Simulation summary

## rearranged form of amorphous HfO2 with F, then modified (O replaced by 2 F: 0.8 per nm²), recoil ejection of HfF from the surface, outward normal kick, whole HfF moiety, anchored by 2 Hf-O and 5 Hf-F bonds, Hf 1.77 Å below the highest atom, 1.19 nm² cell, 0 K
r2SCAN molecular dynamics results
remark: not checked against measurements; it probably comes clear as an ion, and the cost of making it neutral is counted; may be off, as the trajectory didn't conserve energy well; a learned potential made the glass; the threshold for a recoil of one of its atoms alone could be quite different
threshold recoil energy (at which the Hf leaves as HfF5): 16.2 eV

## Si(100)-(2×1), with one F on each dimer atom, recoil ejection of SiF from the surface, kick 50° from the outward normal at a random open azimuth to the group SiF as a whole, which has 3 Si-Si bonds to the surface and whose Si lies 1.51 Å below the highest atom, 1.18 nm² cell at 0 K
r2SCAN molecular dynamics results
remark: this method missed its lab check on differences between elements' cohesive energies; may be off, as the trajectory didn't conserve energy well; it passes close to another atom; the threshold for a recoil of one of its atoms alone could be quite different
threshold recoil energy (at which the Si leaves as SiF2): 7.71 eV